compound	space group	experiment	functional	shear modulus [GPa]	Young's modulus [GPa]	lateral contraction ratio ν	ρ_calc [g cm⁻³]	hydrostatic bulk modulus [GPa]	elastic anisotropy (universal index)
triclinic AgGaIBr3	P1, no. 1	-	r2SCAN+rVV10	4.7	12.5	0.34	4.57	12.5	2.4
orthorhombic Y3ScAs4	Cmmm, no. 65	-	r²SCAN	57.6	141	0.22	5.36	83.3	0.40
monoclinic C10H12BrNO3S	P2_1, no. 4	-	r2SCAN+rVV10	4.0	10.7	0.35	1.80	11.4	2.6
monoclinic CuMnInSe3	Cm, no. 8	-	r2SCAN+rVV10	19.0	51.7	0.36	5.35	60.5	1.0
La6CrGe2Se14	P1	-	r2SCAN+rVV10	28.7	73.8	0.28	5.84	56.9	0.11
orthorhombic Ta2O5	Cmcm, no. 63	Ta2O5 (amorphous): Young's modulus 140 GPa (film); Ta2O5 (phase not stated): shear modulus 58 GPa (effective C44 of textured sputtered film, surface acoustic waves), Poisson's ratio 0.23 (deposited film); Ta2O5 (tetragonal (high)): density 8.5 g/cm³	r²SCAN	36.9	101	0.36	7.47	112	2.9
tetragonal Rh4PtZn5	P4/mmm, no. 123	-	r²SCAN	81.8	216	0.32	11.5	198	0.70
SrPd4P2	P42/mnm	-	r²SCAN	42.7	115	0.34	8.14	122	0.67
monoclinic Ca2Ir2Zn3	C2/m, no. 12	-	r²SCAN	29.8	78.4	0.31	8.10	64.3	2.5
trigonal TiCo3Ga2	P-3m1, no. 164	-	r²SCAN	102	256	0.26	8.33	176	0.32
SrCrAsO6	P312	-	r2SCAN+U	48.6	128	0.32	4.57	105	2.1
tetragonal Sr2Ag4Zn3In	P-4m2, no. 115	-	r²SCAN	13.9	38.5	0.39	6.77	56.2	0.94
monoclinic Ba2SrLaS4	P2/m, no. 10	-	r2SCAN+rVV10	33.3	83.7	0.26	4.52	57.7	1.2
Cu10ZnFe4Sn5S20	I-42m	-	r²SCAN	29.9	79.4	0.33	4.54	76.5	1.0
Fe2RhPd3	Cmmm	-	r²SCAN	71.0	189	0.33	10.5	190	1.2
HgCdS2	Pna21	-	r2SCAN+rVV10	14.5	40.3	0.39	6.18	62.1	0.25